| Compound | Symmetry | System | Functional | Average DOS within approximately ±0.4 eV of the Fermi level [states/eV per atom] |
|---|---|---|---|---|
| Cr2Rh | #227 | Au dopant on a Rh site, 1-in-8 replacement | rev-vdW-DF2 | 0.943 |
| Zr2Rh25 | #71 | small pair separation | GGA-PBEsol | 1.232 |